{"compound": "Al5Ni4Y2", "space_group": "Fmmm", "method": "r²SCAN", "reflectivity at 450 nm [%]": 48, "reflectivity at 550 nm [%]": 48, "reflectivity at 633 nm [%]": 51, "reflectivity at 650 nm [%]": 51}
{"compound": "SrAl2Sn2", "space_group": "I4/mmm", "method": "r²SCAN", "reflectivity at 450 nm [%]": 62, "reflectivity at 550 nm [%]": 60, "reflectivity at 633 nm [%]": 52, "reflectivity at 650 nm [%]": 51}
{"compound": "CoNi6Sn", "space_group": "P-6m2", "method": "r²SCAN", "reflectivity at 450 nm [%]": 60, "reflectivity at 550 nm [%]": 67, "reflectivity at 633 nm [%]": 68, "reflectivity at 650 nm [%]": 68}
{"compound": "HfPdPtSc", "space_group": "F-43m", "method": "r²SCAN", "reflectivity at 450 nm [%]": 16, "reflectivity at 550 nm [%]": 49, "reflectivity at 633 nm [%]": 62, "reflectivity at 650 nm [%]": 63}
{"compound": "Ba3Pt2Au3", "space_group": "Cmcm", "method": "r²SCAN", "reflectivity at 450 nm [%]": 39, "reflectivity at 550 nm [%]": 38, "reflectivity at 633 nm [%]": 39, "reflectivity at 650 nm [%]": 40}
{"compound": "Ag5Mg3Sn", "space_group": "P6_3/mcm", "method": "r²SCAN", "reflectivity at 450 nm [%]": 75, "reflectivity at 550 nm [%]": 77, "reflectivity at 633 nm [%]": 78, "reflectivity at 650 nm [%]": 78}
{"compound": "Ag4LaY3", "space_group": "P4/mmm", "method": "r²SCAN", "reflectivity at 450 nm [%]": 37, "reflectivity at 550 nm [%]": 42, "reflectivity at 633 nm [%]": 52, "reflectivity at 650 nm [%]": 54}
{"compound": "AlAu6Ba2Mg", "space_group": "R-3m", "method": "r²SCAN", "reflectivity at 450 nm [%]": 58, "reflectivity at 550 nm [%]": 57, "reflectivity at 633 nm [%]": 59, "reflectivity at 650 nm [%]": 59}
{"compound": "ErB2C2", "space_group": "P4/mbm", "method": "r²SCAN", "reflectivity at 450 nm [%]": 21, "reflectivity at 550 nm [%]": 25, "reflectivity at 633 nm [%]": 47, "reflectivity at 650 nm [%]": 47}
{"compound": "Ag2CuSSe3Sn", "space_group": "Cm", "method": "r²SCAN+rVV10", "reflectivity at 450 nm [%]": 19, "reflectivity at 550 nm [%]": 20, "reflectivity at 633 nm [%]": 26, "reflectivity at 650 nm [%]": 26}
{"compound": "AsHf4Ni2Sb", "space_group": "Pm", "method": "r²SCAN", "reflectivity at 450 nm [%]": 41, "reflectivity at 550 nm [%]": 41, "reflectivity at 633 nm [%]": 45, "reflectivity at 650 nm [%]": 45}
{"compound": "Pt2AlSn4", "space_group": "R-3m", "method": "r²SCAN", "reflectivity at 450 nm [%]": 66, "reflectivity at 550 nm [%]": 64, "reflectivity at 633 nm [%]": 61, "reflectivity at 650 nm [%]": 61}
{"compound": "Sc3Ir2CuAl3", "space_group": "P-62m", "method": "r²SCAN", "reflectivity at 450 nm [%]": 58, "reflectivity at 550 nm [%]": 53, "reflectivity at 633 nm [%]": 60, "reflectivity at 650 nm [%]": 60}
{"compound": "Pt2Sr2Zn3", "space_group": "C2/m", "method": "r²SCAN", "reflectivity at 450 nm [%]": 41, "reflectivity at 550 nm [%]": 54, "reflectivity at 633 nm [%]": 59, "reflectivity at 650 nm [%]": 61}
{"compound": "CuSnZr", "space_group": "P6_3/mmc", "method": "r²SCAN", "reflectivity at 450 nm [%]": 44, "reflectivity at 550 nm [%]": 47, "reflectivity at 633 nm [%]": 48, "reflectivity at 650 nm [%]": 49}
{"compound": "Ag2Mg10Sr", "space_group": "Fmmm", "method": "r²SCAN", "reflectivity at 450 nm [%]": 79, "reflectivity at 550 nm [%]": 79, "reflectivity at 633 nm [%]": 79, "reflectivity at 650 nm [%]": 79}